With ωB97M-V/C-PCM//B3LYP-D4, we obtain for the Si–N bond-breaking step in wet etching of silicon nitride by aqueous HF2⁻ (Si(OH)-NH at one corner of a Si4(NH)6 cage cluster, H at the others) (1 M etchant, +3 explicit H2O, direct reaction, no adduct formed) (remark: this method missed its lab check; the change with temperature is unreliable; ωB97M-V's Si-N barriers are far below those from measured etch rates) a base-10 logarithm of the per-bond Eyring rate in s⁻¹ at 80 °C and an etchant concentration of 1 mol L⁻¹ of 2.6.
With B3LYP-D4/C-PCM with no outer waters, we obtain for [Cu(CH5N)(H2O)3]⁺ dissolved in water (roughly seesaw, singlet, ligand bound by 1 amine N; ligand, in any protonation state: methylamine) a r(Cu–N_amine) of 1.978 Å, a shortest Cu–OH2 bond length of 2.041 Å and a longest Cu–O(H2O) bond of 2.378 Å.
Calculations on As-substituted IrSi(011) (Si-terminated, one Si → As, site depth 4.5 Å) (lattice parameters b < a < c) with r²SCAN+rVV10 on rescaled rev-vdW-DF2 geometries (remark: the same calculation in rev-vdW-DF2 missed its lab check on pure metals; a whole plane shifted sideways, so it may depend on the slab's size) yield a substitutional impurity formation energy (μ_As set by gaseous AsH3 minus 3/2 H2, μ_Si by bulk solid Si) of 0.31 eV.
Calculations on Ta(C) in 3C-SiC in No. 216 with HSE06 hybrid DFT yield a shortest Ta–C separation, defect charge +3 of 2.10 Å, a Ta displacement from the ideal lattice site, charge state +3 of 1.37 Å, a shortest Ta–Si separation, defect charge +1 of 2.29 Å and a Ta displacement from the ideal lattice site, charge state +1 of 0.98 Å.
Calculations on K(Bi) in Aurivillius-phase SrBi2Ta2O9 in No. 36 (each chemical potential set to the energy per atom of the pure element) with rev-vdW-DF2 with HSE06 band edges (remark: not checked against measurements) yield a formation energy with the Fermi level at midgap of 0.22 eV and an equilibrium charge state for a mid-gap Fermi level of -2 e.
With HSE06 on r²SCAN geometries, we obtain for interstitial In in Si-rich a-SiN:H (13 at.% H) (EF = E_CBM − Eg/2) (remark: not checked against measurements; the glass is a bond-switching model) a most stable charge state of 1 e.
Calculations on the reaction HfI4 → HfI3* + I* (with one of the surface's OH pulled off it and onto the Hf in the product's settled form) on Cu2O(100) with bridging OH at an areal density of 5.6/nm², standing in for copper's native oxide (surface cell area 1.43 nm²) with r²SCAN+rVV10 (remark: this method missed its lab check on barriers; a lower path may exist; the saddle covers only part of the step) yield a transition-state energy referenced to the reactants at infinite separation of -1.59 eV.
Calculations on an O atom (bonded to 2 In and 1 Zn; 2.85 Å from the defect) at an O vacancy holding one H (charge -1; as H on metal; the missing O was bonded to 1 In, 1 Ga and 1 Zn; nearest metals Ga at 1.6 Å, In at 2.2 Å, Zn at 2.9 Å, In at 3.3 Å and In at 3.5 Å) in amorphous In-Ga-Zn oxide (In:Ga:Zn = 5:1:6) with r2SCAN meta-GGA (remark: such values missed their lab check; a learned potential made the glass; it may ionize in a larger cell; metals trap two of the electrons, and in HSE06 such forms are almost never as stable as charge +1) yield an oxygen-17 quadrupolar coupling C_Q of 3.90 MHz and an asymmetry parameter of the nuclear quadrupole interaction of 0.47.
With r²SCAN (VASP), we obtain for Sc on Ga's site at the extrinsic stacking fault on (111) in GaAs in F-43m (charge 0) (remark: not checked against measurements) a segregation energy at the site closest to the fault plane (negative = bound) of -0.071 eV and a change in the fault energy per 1% of sites (of the Ga sites, estimated for a dilute random solution) of -2.4 mJ/m².
With HSE06 hybrid DFT, we obtain for interstitial P in cubic Y2O3 in Ia-3 (remark: a lower state may be missing; this method missed its lab check) a most positive stable charge state of 5 e and a lowest value of q among the stable charge states of -3 e.
With HSE06 (partly with r²SCAN force constants) + T-matrix, we obtain for As(B) in BN in No. 216 (uncharged) (remark: not checked against measurements; from a small supercell, whose images affect the defect strongly) a resonant frequency of phonon–defect scattering of 7.0 THz.
Calculations on an O atom (bonded to 4 In; 3.77 Å from the defect) at interstitial H (charge +1; as a hydroxyl; nearest metals Ga at 2.5 Å, Zn at 2.6 Å, In at 2.7 Å, In at 2.9 Å and In at 3.1 Å) in amorphous mixed oxide of indium, gallium and zinc in the atomic proportions 3:1:1 with r2SCAN meta-GGA (remark: such values missed their lab check; a learned potential made the glass) yield an oxygen-17 quadrupolar coupling C_Q of -2.28 MHz and an asymmetry parameter of the nuclear quadrupole interaction of 0.49.
Calculations on the aqueous cleavage of the Si-Si bond of Si(BH3⁻)(SiH3)(OH)-SiH3 (a cluster model of silicon with boron) by HF (1 M etchant, +3 explicit H2O, direct reaction, no adduct formed) with ωB97M-V/SMD//B3LYP-D4 (remark: this method missed its lab check) yield a Gibbs free energy of the reactant complex relative to the separated reactants at 25 °C of 18.2 kJ/mol, a Gibbs energy of the first transition state relative to the separated reactants (Si-F forms, Si-Si breaks and 2 H transfers, 25 °C) of 97.2 kJ/mol, a Gibbs free energy change from the separated reactants to the bond-cleaved intermediate bearing a new group on the central atom at 25 °C of 64.3 kJ/mol and a Gibbs free energy change from the separated reactants to the product complex at 25 °C of -97.4 kJ/mol.
With r2SCAN meta-GGA, we obtain for a nearest-neighbor F(O)–B(Si) pair in alpha-quartz SiO2 in No. 154 (charge 0, C1 symmetry, local vibrational mode: the highest of 5, mainly a stretch of O-B) a fraction of the mode's kinetic energy localized on the defect's B atom of 0.53, a mode kinetic energy fraction on O at 1.37 Å from the defect B atom (higher value of 2 such neighbors) of 0.27, a fractional contribution to the mode's kinetic energy from the smaller contributor of 2 oxygen atoms 1.37 Å from the defect's boron of 0.07 and a tilt of the defect B atom's oscillation direction away from the c-axis of 50 degrees.
With scalar-relativistic CCSD(T), we obtain for a pair of neutral He and V atoms in vacuum (lowest-energy spin-unrestricted solution found) (remark: unlike r2SCAN's) a Nα − Nβ at R = 0.2 Å of 1, a Nα − Nβ at R = 0.6 Å of 1, a Nα − Nβ at R = 1.1 Å of 3, a Nα − Nβ at R = 1.2 Å of 3, a Nα − Nβ at R = 1.3 Å of 3 and a Nα − Nβ at R = 1.4 Å of 3.
Calculations on polar orthorhombic (Pca21) ZrO2 with Al on 6.25% of the cation sites, Ga on 6.25% of the cation sites and compensating vacancies on 3.12% of the O sites (stress-free, one quasi-random Zr28Al2Ga2O62 cell, uniform polarization reversal with oxygen crossing the cation planes, through Pbcm) with HSE06 on r²SCAN+rVV10 geometries (remark: the polar phase is strongly distorted; includes an atom's hop to another site) yield a calculated band-gap energy (at the transition state) of 5.1 eV.